Computed values

Within GFN1-xTB (tight binding), Mo3WS8 in No. 25 (remark: doubtful: it relaxed to a cell whose proportions differ from the given one's by over 8%) is found to have a m_h* (harmonic average over directions) of 0.943 m₀, a VRH shear modulus G of 27.88 GPa, a modulus of elasticity (Hill average) of 71.73 GPa and a polycrystalline Poisson's ratio ν (Hill average) of 0.286. A two-dimensional crystal of molybdenum diselenide was studied in DFT-PBE, where its m_h* (harmonic average over directions) equals 0.649 m₀. A two-dimensional crystal of MgSnO2 (-1% equibiaxial in-plane strain) was studied in DFT-r2SCAN (remark: doubtful), where its m_h* (harmonic average over directions) equals 1.515 m₀. PbS2O5 in P21/c was studied in DFT-PBE, where its m_h* (harmonic average over directions) equals 1.545 m₀. Within DFT-PBEsol, Sc2GaY3N6 in Cm is found to have a m_h* (harmonic average over directions) of 0.535 m₀. Within GLLB-SC, LiC in No. 71 (biaxial ε_∥ = +1%, (010) plane) (remark: doubtful: the differences between the cells may be largely numerical noise or rounding) is found to have a m_h* (harmonic average over directions) of 2.003 m₀. Within rSCAN, AlGaLi2O4 in No. 12 (remark: doubtful) is found to have a m_h* (harmonic average over directions) of 1.170 m₀. tetragonal zirconia was studied in DFT-PBEsol (remark: doubtful), where its m_h* (harmonic average over directions) equals 1.562 m₀. Within GLLB-SC, Zn5HgS6 in P3m1 (on the lattice of Cd5HgS6) is found to have a m_h* (harmonic average over directions) of 0.525 m₀. Y3BePS4 in No. 215 was studied in DFT-PBE, where its m_h* (harmonic average over directions) equals 1.007 m₀, its VRH shear modulus G equals 33.92 GPa, its modulus of elasticity (Hill average) equals 88.43 GPa, its second-order elastic constant C11 equals 105.9 GPa and its second-order elastic constant C12 equals 59.63 GPa. Within DFT-PBE, aluminum antimonide in No. 216 (biaxial ε_∥ = +1%, (001) plane) is found to have a m_h* (harmonic average over directions) of 0.155 m₀, an E(ε) − E(0) of 1.451 meV per atom and an average in-plane stress (tensile positive) of 0.760 GPa. Measurements on unstrained AlSb (F-43m) find a hole mass of 0.4 m_e (mean value). SiC in P-6m2 (+2% uniaxial strain along [1-100]) was studied in GFN1-xTB (tight binding) (remark: doubtful), where its m_h* (harmonic average over directions) equals 2.409 m₀. Experimentally, unstrained SiC (4H, P63mc) has a hole mass of 1 m_e (300 K). Within DFT (LDA), Pb4Se3Te in No. 99 (remark: doubtful: the gap is so narrow that the bands may be inverted) is found to have a m_h* (harmonic average over directions) of 0.427 m₀. AlGaSb2 in No. 216 was studied in DFT (LDA) (remark: doubtful: the gap is so narrow that the bands may be inverted), where its m_h* (harmonic average over directions) equals 0.072 m₀. Within DFT-PBEsol, CdMgTe2 in No. 156 (under an applied pressure of 4 GPa) is found to have a m_h* (harmonic average over directions) of 0.315 m₀. W2S3Se in No. 156 (uniaxial strain ∥ [11-20]: +3%) was studied in DFT-PBE, where its m_h* (harmonic average over directions) equals 0.622 m₀. Within DFT-PBE, AgKTe in No. 129 is found to have a m_h* (harmonic average over directions) of 0.325 m₀, a VRH shear modulus G of 10.80 GPa, a modulus of elasticity (Hill average) of 27.93 GPa, a second-order elastic constant C11 of 43.98 GPa and a second-order elastic constant C12 of 7.67 GPa. Within PBE+D3, wurtzite cadmium sulfide (shear strain of +6.75% between the [0001] and [1-100] directions) is found to have a m_h* (harmonic average over directions) of 0.327 m₀, an E(ε) − E(0) of 5.102 meV per atom and a shear stress of 0.947 GPa. In experiments on unstrained CdS (P63mc), the hole mass is 0.8 m_e (density-of-states). ScLaTe3 in No. 156 was studied in DFT (LDA) (remark: doubtful), where its m_h* (harmonic average over directions) equals 0.826 m₀. Ca5As3H in P63/mcm (+2% biaxial strain in the (0001) plane, other dimensions held) was studied in DFT-PBEsol, where its m_h* (harmonic average over directions) equals 0.191 m₀, its E(ε) − E(0) equals 8.121 meV per atom and its average in-plane stress (tensile positive) equals 2.898 GPa. Within DFT (LDA), β-Zr2N2S is found to have a m_h* (harmonic average over directions) of 0.449 m₀. CdZnGe2O6 in No. 146 was studied in DFT (LDA), where its m_h* (harmonic average over directions) equals 2.622 m₀. Within DFT (LDA), orthorhombic CaHfO3 in Pnma (+1.5% biaxial strain in the (100) plane, other dimensions held) is found to have a m_h* (harmonic average over directions) of 0.812 m₀, an E(ε) − E(0) of 6.367 meV per atom and an average in-plane stress (tensile positive) of 5.842 GPa. Within DFT (LDA), indium monosulfide in No. 194 is found to have a m_h* (harmonic average over directions) of 0.216 m₀, a VRH shear modulus G of 18.83 GPa, a modulus of elasticity (Hill average) of 48.33 GPa, a second-order elastic constant C11 of 80.46 GPa and a second-order elastic constant C12 of 29.03 GPa. Within SCAN, Zn2HgS3 in No. 156 is found to have a m_h* (harmonic average over directions) of 0.412 m₀. Within PW91, Al3In2Y3N8 in No. 8 (biaxial ε_∥ = -0.8%, (001) plane) (remark: doubtful) is found to have a m_h* (harmonic average over directions) of 0.730 m₀. Within AM05, AlGa3In4N8 in No. 6 (shear strain of +3% between the [001] and [010] directions) is found to have a m_h* (harmonic average over directions) of 0.246 m₀, an E(ε) − E(0) of 2.186 meV per atom and a shear stress of 1.735 GPa. Sr2SeSO2 in No. 9 (ε_biax = +3% in the (001) plane, all other strains zero) was studied in DFT-PBEsol (remark: doubtful), where its m_h* (harmonic average over directions) equals 1.583 m₀. Within DFT-PBE, Li2BiAsCl12 in P-1 (remark: doubtful) is found to have a m_h* (harmonic average over directions) of 5.455 m₀. elpasolite dipotassium sodium hexafluoroaluminate (biaxial ε_∥ = -1%, (111) plane) was studied in DFT-r2SCAN (remark: doubtful), where its m_h* (harmonic average over directions) equals 3.568 m₀. Within GFN1-xTB (tight binding), a two-dimensional crystal of Mo2W2S7Se (remark: doubtful) is found to have a m_h* (harmonic average over directions) of 1.255 m₀. Al4InSb5 in No. 160 (under an applied pressure of 3 GPa) was studied in r2SCAN+rVV10, where its m_h* (harmonic average over directions) equals 0.220 m₀.